Q: What does r2SCAN give for orthorhombic Au4 Y2 Zn5 (space group Fmmm, no. 69) (remark: metallic, and in good metals electrons carry most of the heat)?
A: The Pugh ratio (K/G) is 2.45, the speed of longitudinal sound waves is 4.00 km/s, the transverse sound velocity is 2.06 km/s, the average sound velocity is 2.30 km/s, the Θ_D is 258 K and the lower limit of lattice thermal conductivity is 0.64 W/(m K).

Q: What does r2SCAN give for hexagonal Sn1 Yb2 (space group P6₃/mmc, no. 194)?
A: The plasma energy is 1.55 eV, the root-mean-square Fermi velocity is 2.09 ×10⁵ m/s, the ρ·λ is 56.1 ×10⁻¹⁶ Ω m², the plasma frequency along the direction where it is lowest is 1.55 eV, the highest plasma frequency ω_p in any direction is 1.56 eV and the ρ_0λ along the best axis is 48.2 ×10⁻¹⁶ Ω m².

Task: estimate the HSE06 result for orthorhombic Hg1 Rb1 Sm1 Te3 (space group Cmcm, no. 63) (remark: 4f levels left out).
Answer: computed smallest valence-to-conduction band separation at the same k-point 1.63 eV, computed SOC-corrected band gap 1.41 eV and computed direct gap E_g,dir with spin-orbit coupling included 1.41 eV

Task: estimate the r2SCAN result for cubic Gd1 H6 Na1 Rh1 (space group F-43m, no. 216).
Answer: imaginary part of the interband dielectric function at 3 eV 1.4 and imaginary part of the interband dielectric function at 5 eV 6.2

Task: estimate the r2SCAN result for La3Re2O9 (space group P-1).
Answer: number of 2p electrons per oxygen atom in filled states 4.8 and O 2p-band center vs. VBM (occupied states) -4.23 eV

Q: What does r2SCAN+U give for MnAlW2O8 (space group Pc)?
A: The elastic modulus c46 is 4.5 GPa.

Task: estimate the r2SCAN result for ScTaAl2 (space group Pmmm).
Answer: lightness (L*) 76, a* (CIELAB colour) 1, b* 0.00 and chroma (C*_ab) 1

Q: What does r2SCAN+U give for monoclinic KCoPO₄·H₂O (space group Pc, no. 7)?
A: The avg. Bader charge (K) is 0.88 e, the avg. Bader charge (Co) is 1.46 e, the avg. Bader charge (H) is 0.63 e, the avg. Bader charge (P) is 3.85 e and the avg. Bader charge (O) is -1.49 e.

Task: estimate the r2SCAN result for rhombohedral F6 Sn1 Sr1 (space group R-3, no. 148).
Answer: E above hull 16 meV atom⁻¹, cohesive energy E_c 4.61 eV per atom, density 3.33 g cm⁻³ and E_form (SOC) -3.316 eV per atom

Task: estimate the r2SCAN+U result for angelellite (Fe₄O₃(AsO₄)₂).
Answer: ΔE_f -1.59 eV per atom

Task: estimate the r2SCAN result for orthorhombic La12 Ni5 Zn1 (space group Immm, no. 71).
Answer: ρλ along the worst axis 32.9 ×10⁻¹⁶ Ω m²

Q: What does r2SCAN give for Ac3GaSi3 (space group Imm2)?
A: The cell volume per atom is 27.1 A^3/atom.

Task: estimate the r2SCAN result for hexagonal As2 Ru3 Sc3 Si1 (space group P-62m, no. 189).
Answer: real part of the dielectric function at 633 nm 9.6 and dielectric loss factor ε″ at 633 nm wavelength 24

Task: estimate the HSE06 result for tetragonal Ba2 F1 H1 I2 (space group P-4m2, no. 115).
Answer: computed smallest valence-to-conduction band separation at the same k-point 4.53 eV, computed SOC-corrected band gap 4.35 eV and computed direct gap E_g,dir with spin-orbit coupling included 4.37 eV

Task: estimate the r2SCAN result for tetragonal Au1 Ta8 (space group I4/mmm, no. 139).
Answer: modulus of rigidity (G) 76.7 GPa, modulus of elasticity 205 GPa, negative ratio of transverse to axial strain 0.34, density 17 g cm⁻³, bulk modulus 208 GPa and Ranganathan–Ostoja-Starzewski anisotropy index 0.16

Q: What does r2SCAN give for orthorhombic In3 Pd1 Sr4 (space group Pmm2, no. 25)?
A: The imaginary part of the interband dielectric function at 3 eV is 6.0 and the imaginary part of the interband dielectric function at 5 eV is 3.9.